Within rev-vdW-DF2//r²SCAN+rVV10, the reaction HfCp(NMe2)3 → Hf(C5H5)(NMe2)2* + NMe2* (HfCp(NMe2)3 = (cyclopentadienyl)tris(dimethylamido)hafnium) at a full inhibitor layer of hexanethiol (bound by HexSH → C6H13S* + ½ H2; 6.1 per nm²), less one molecule per cell, on bare W(110) (1.48 nm² cell) (remark: not checked against measurements; from a constrained structure, not a true saddle; the inhibitors move aside, over an unknown barrier; the reference layer relaxed to a lower form) is found to have a ΔETS (vs. separated reactants) of 8.53 eV, a ΔE‡ (from the adsorbed state) of 9.22 eV and a ΔETS = ETS(with inhibitor) − ETS(without inhibitor), best site on each surface of 10.91 eV.

Within r²SCAN+rVV10, the reaction O-H* + HfCp(NMe2)3 → O-Hf(C5H5)(NMe2)2* + HNMe2 (HfCp(NMe2)3 = (cyclopentadienyl)tris(dimethylamido)hafnium) at a full inhibitor layer of benzenethiol (bound by PhSH + OH* → C6H5S* + H2O; 4.2 per nm²) on amorphous HfO2 with 6.7 OH per nm² (1.19 nm² cell) (remark: not checked against measurements; a higher saddle may lie on the way; a surface atom is drawn up, over an unknown barrier; an unconfirmed saddle; one patch of a glass that a learned potential made) is found to have a ΔETS (vs. separated reactants) of 2.44 eV, a ΔE‡ (from the adsorbed state) of 3.26 eV and a ΔETS = ETS(with inhibitor) − ETS(without inhibitor), best site on each surface of 4.17 eV.

The reaction MoO2Br2 → MoO2Br* + Br* at a full inhibitor layer of bis(dimethylamino)dimethylsilane (bound by SiMe2(NMe2)2 → SiC4H12N* + C2H6N*; 1.1 per nm²), less one molecule per cell, on clean TiN(100) surface (1.78 nm² cell) was studied in rev-vdW-DF2//r²SCAN+rVV10 (remark: not checked against measurements; its electronic state is in doubt), where its ΔETS (vs. separated reactants) equals -3.66 eV, its ΔE‡ (from the adsorbed state) equals 0.69 eV, its ΔETS = ETS(with inhibitor) − ETS(without inhibitor), best site on each surface equals -0.18 eV and its final-state energy with products adsorbed, relative to reactants at infinite separation equals -3.79 eV.

Within ωB97M-V//r²SCAN+rVV10, the reaction Mo(CO)6 → Mo(CO)5* + CO at a full inhibitor layer of methanesulfonic acid (bound by MeSO3H + OH* → CH3SO3* + H2O; 3.4 per nm²) on amorphous SiO2 with 4.1 OH per 100 Å² of surface (1.45 nm² cell) (remark: not checked against measurements; one patch of a glass that a learned potential made; the slab has a lower form) is found to have a ΔETS (vs. separated reactants) of 1.15 eV, a ΔE‡ (from the adsorbed state) of 1.82 eV, a ΔETS = ETS(with inhibitor) − ETS(without inhibitor), best site on each surface of 0.93 eV, a final-state energy with products adsorbed, relative to reactants at infinite separation of 0.88 eV and a reaction energy from the separated reactants to the separated products of 1.05 eV.

The reaction Ru(EtCp)(NC4H4) → Ru(EtCp)* + NC4H4* (Ru(EtCp)(NC4H4) = (ethylcyclopentadienyl)(pyrrolyl)ruthenium) at a full inhibitor layer of butanethiol (bound by BuSH → C4H9S* + ½ H2; 5.7 per nm²) on clean (0001) surface of ruthenium (1.57 nm² cell) was studied in r²SCAN+rVV10 (remark: not checked against measurements; from a constrained structure, not a true saddle; the inhibitors move aside, over an unknown barrier), where its ΔETS (vs. separated reactants) equals 5.23 eV, its ΔE‡ (from the adsorbed state) equals 5.74 eV and its ΔETS = ETS(with inhibitor) − ETS(without inhibitor), best site on each surface equals 8.82 eV.

Within HSE06-D3(BJ)//r²SCAN+rVV10, the reaction [C2H3O2]* + TiCl4 → Cl* + [C2H3O2]TiCl3 at a full inhibitor layer of acetic acid (bound by AcOH + NH2* → C2H3O2* + NH3; 4.3 per nm²), less one molecule per cell, on amorphous Si3N4 film surface with NH2 and NH site densities of 4.3 and 4.3 nm⁻², respectively (1.16 nm² cell) (remark: not checked against measurements; its edge-sharing tetrahedra may be unusually reactive; one patch of a glass that a learned potential made; the slab has a lower form) is found to have a ΔETS (vs. separated reactants) of 0.62 eV, a ΔE‡ (from the adsorbed state) of 2.15 eV, a final-state energy with products adsorbed, relative to reactants at infinite separation of -0.53 eV and a reaction energy from the separated reactants to the separated products of 0.21 eV.

Within r²SCAN+rVV10, the reaction Si-O + NH3 → Si-NH2 + H-O of one molecule with one Si-O bond in a-Si4O5N2 (at one 1.61 Å bond picked as typical, with the attacked Si bonded to 3 O and 1 N, and the leaving O to 2 Si at an angle of 131° to the bond) (remark: barely checked against measurements; a learned potential made the glass; probably about 0.2 eV too low, to judge by coupled cluster on molecules; the attacked bond doesn't fully break) is found to have a transition-state energy relative to the gas-phase molecule and pristine glass of 1.85 eV and a transition-state energy above the molecule's lowest state beside the bond of 1.78 eV.

The reaction [C6H5N]H* + Mo(NtBu)2(NMe2)2 → [C6H5N]Mo(NtBu)2(NMe2)* + HNMe2 (Mo(NtBu)2(NMe2)2 = bis(tert-butylimido)bis(dimethylamido)molybdenum) at a full inhibitor layer of aniline (bound by aniline + OH* → C6H6N* + H2O; 4.5 per nm²), less one molecule per cell, on amorphous Al2O3 with 7.2 OH per nm² (1.11 nm² cell) was studied in HSE06-D3(BJ)//r²SCAN+rVV10 (remark: not checked against measurements; one patch of a glass that a learned potential made; the slab has a lower form), where its ΔETS (vs. separated reactants) equals 1.86 eV, its final-state energy with products adsorbed, relative to reactants at infinite separation equals 1.55 eV and its reaction energy from the separated reactants to the separated products equals 1.21 eV.

The reaction Ru(tmm)(CO)3 → C7H5O3Ru* + H* (by C-H scission; Ru(tmm)(CO)3 = tricarbonyl(trimethylenemethane)ruthenium) on disordered RuO2/Ru(0001) with 3.8 OH nm⁻², a stand-in for ruthenium's native oxide (1.57 nm² cell) was studied in r²SCAN+rVV10 (remark: this method missed its lab check on barriers; one patch of a glass that a learned potential made), where its ΔETS (vs. separated reactants) equals 0.30 eV.

Within optB88-vdW//r²SCAN+rVV10, the reaction Mo(NMe2)4 → C8H23MoN4* + H* (by C-H scission; Mo(NMe2)4 = tetrakis(dimethylamido)molybdenum) at a full inhibitor layer of acetylacetone (enol) (bound by Hacac → C5H7O2* + ½ H2; 3.3 per nm²) on clean (110) surface of molybdenum (1.54 nm² cell) (remark: not checked against measurements; an unconfirmed saddle) is found to have a ΔETS (vs. separated reactants) of 1.34 eV, a ΔE‡ (from the adsorbed state) of 2.24 eV and a ΔETS = ETS(with inhibitor) − ETS(without inhibitor), best site on each surface of 4.76 eV.

Within r²SCAN+rVV10, the reaction Si-CH3 + HF → Si-F + CH4 of one molecule with one Si-CH3 bond in organosilica glass (SiCOH) with Si:CH3 = 3:2 (model composition Si27C18O45H54) (at one 1.83 Å bond picked as typical, with the attacked Si bonded to 3 O and 1 C, and the leaving C to 3 H and 1 Si at angles of 110°, 110° and 113° to the bond) (remark: barely checked against measurements; the glass is a bond-switching model; probably about 0.2 eV too low, to judge by coupled cluster on molecules) is found to have a transition-state energy relative to the gas-phase molecule and pristine glass of 1.35 eV and a transition-state energy above the molecule's lowest state beside the bond of 1.85 eV.

Within PBE0-D3(BJ) on r²SCAN+rVV10 geometries, the reaction B-O + NH3 → B-NH2 + H-O of one molecule with one B-O bond in borophosphosilicate glass (BPSG) with 3 B and 2 P atoms per 14 Si atoms (Si28B6P4O75 cell) (at one 1.36 Å bond picked as typical, with the attacked B bonded to 3 O, and the leaving O to 1 B and 1 Si at an angle of 127° to the bond) (remark: barely checked against measurements; the glass is a bond-switching model; probably about 0.2 eV too low, to judge by coupled cluster on molecules) is found to have a transition-state energy relative to the gas-phase molecule and pristine glass of 0.95 eV and a transition-state energy above the molecule's lowest state beside the bond of 1.77 eV.

Within r²SCAN on r²SCAN+rVV10 geometries, the reaction La-O + H2O → La-OH + H-O of one molecule with one La-O bond in a-La2Si2O7 (mean over 3 typical bonds) (remark: barely checked against measurements; a learned potential made the glass; probably about 0.2 eV too low, to judge by coupled cluster on molecules; the search is unsure in glasses with a metal; many such bonds gave no path; at some sites the attacked bond doesn't fully break; at some sites a higher saddle may lie on the way) is found to have a transition-state energy relative to the gas-phase molecule and pristine glass of 0.47 eV.

Within rev-vdW-DF2 on r²SCAN+rVV10 geometries, the reaction Ti-O + NH3 → Ti-NH2 + H-O of one molecule with one Ti-O bond in a-TiO2 (at one 1.78 Å bond picked for a low transition state, with the attacked Ti bonded to 5 O, and the leaving O to 2 Ti at an angle of 131° to the bond) (remark: barely checked against measurements; a learned potential made the glass; other bonds change too; probably about 0.2 eV too low, to judge by coupled cluster on molecules; the search is unsure in glasses with a metal; the attacked bond doesn't fully break) is found to have a transition-state energy relative to the gas-phase molecule and pristine glass of 0.67 eV and a transition-state energy above the molecule's lowest state beside the bond of 1.10 eV.

Within rev-vdW-DF2//r²SCAN+rVV10, the reaction BuSH → SBu* + H* (by S-H scission; BuSH = butanethiol) on hydroxylated monoclinic ZrO2(-111), with 4.5 bridging OH per nm² (1.33 nm² cell) (remark: r2SCAN+rVV10 missed its lab check on barriers) is found to have a ΔETS (vs. separated reactants) of -0.82 eV.

Within HSE06-D3(BJ)//r²SCAN+rVV10, the ligand transfer F* + BCl3 → Cl* + BFCl2, which hands Cl to a top Sc atom (originally bonded to 5 F) on fivefold site of ScF3(100) (1.62 nm² cell) (remark: r2SCAN+rVV10 missed its lab check on barriers; a higher saddle may lie on the way; a lower path may exist; the saddle covers only a later part of the step) is found to have an apparent activation barrier relative to the separated reactants of -0.86 eV.

The reaction HfCpCl3 → Hf(C5H5)Cl2* + Cl* (HfCpCl3 = trichloro(cyclopentadienyl)hafnium) at a full inhibitor layer of acetylacetone (enol) (bound by Hacac → C5H7O2* + ½ H2; 2.7 per nm²) on clean (111) surface of copper (1.48 nm² cell) was studied in r²SCAN+rVV10 (remark: not checked against measurements; a higher saddle may lie on the way; the inhibitors move aside, over an unknown barrier), where its ΔETS (vs. separated reactants) equals 0.03 eV, its ΔE‡ (from the adsorbed state) equals 0.96 eV and its ΔETS = ETS(with inhibitor) − ETS(without inhibitor), best site on each surface equals 1.12 eV.

The reaction Si-N + H2O → Si-OH + H-N of one molecule with one Si-N bond in a-SiBCN (8 at.% H, Si28B24N54C8H10 supercell) (mean over 3 typical bonds) was studied in PBE0-D3(BJ) on r²SCAN+rVV10 geometries (remark: barely checked against measurements; the glass is a bond-switching model; this glass's gap and easiest reactions may be those of defects; probably about 0.2 eV too low, to judge by coupled cluster on molecules; many such bonds gave no path; at some sites the attacked bond doesn't fully break), where its transition-state energy relative to the gas-phase molecule and pristine glass equals 1.99 eV.

The reaction Si-CH3 + H2 → Si-H + CH4 of one molecule with one Si-CH3 bond in organosilicate glass (SiCOH) with one methyl group to three Si (modelled as Si30C10O55H30) (at one 1.83 Å bond picked as typical, with the attacked Si bonded to 3 O and 1 C, and the leaving C to 3 H and 1 Si at angles of 109°, 111° and 113° to the bond) was studied in r²SCAN on r²SCAN+rVV10 geometries (remark: barely checked against measurements; the glass is a bond-switching model; other bonds change too; probably about 0.2 eV too low, to judge by coupled cluster on molecules), where its transition-state energy relative to the gas-phase molecule and pristine glass equals 3.02 eV and its transition-state energy above the molecule's lowest state beside the bond equals 3.01 eV.

The reaction O-H* + MoO2Cl2 → O-MoO2Cl* + HCl at a full inhibitor layer of acetic acid (bound by AcOH + OH* → C2H3O2* + H2O; 3.4 per nm²), less one molecule per cell, on amorphous WO3 surface bearing 4.1 OH groups per square nanometer, a model of the native oxide on W metal (1.46 nm² cell) was studied in ωB97M-V//r²SCAN+rVV10 (remark: not checked against measurements; one patch of a glass that a learned potential made), where its ΔETS (vs. separated reactants) equals 0.06 eV, its ΔE‡ (from the adsorbed state) equals 0.91 eV, its ΔETS = ETS(with inhibitor) − ETS(without inhibitor), best site on each surface equals 0.27 eV and its final-state energy with products adsorbed, relative to reactants at infinite separation equals -0.30 eV.

The reaction Si-H* + Ru(EtCp)2 → Si-Ru(EtCp)* + EtCpH (Ru(EtCp)2 = bis(ethylcyclopentadienyl)ruthenium) at a full inhibitor layer of (dimethylamino)trimethylsilane (bound by SiMe3(NMe2) + H* → SiC3H9* + C2H7N; 3.4 per nm²) on Si(100)-(2×1), with one OH and one H on each dimer, and every OH on the same side of the row (1.18 nm² cell) was studied in r²SCAN+rVV10 (remark: not checked against measurements; from a constrained structure, not a true saddle), where its ΔETS (vs. separated reactants) equals 7.13 eV.

The reaction [C6H6N]* + MoCl5 → Cl* + [C6H6N]MoCl4 at a full inhibitor layer of aniline (bound by aniline + OH* → C6H6N* + H2O; 4.2 per nm²) on Cu2O(100) with a bridging OH density of 5.6 nm⁻², as a model of the native oxide on Cu (1.43 nm² cell) was studied in optB88-vdW//r²SCAN+rVV10 (remark: not checked against measurements; a surface atom is drawn up, over an unknown barrier; from a constrained structure, not a true saddle; its electronic state is in doubt), where its ΔETS (vs. separated reactants) equals 1.37 eV.